Computed values

Compound  System  Theory  Remark  Center-to-ligand Os-Br separation [Å]  Smallest ∠(Br–Os–Br) [degrees]  θ$_{max}$(Br–Os–Br) [degrees]
gaseous OsBr4  name: osmium tetrabromide  ωB97X-D3(BJ)  a ground state's spin is unsure  2.325  109  110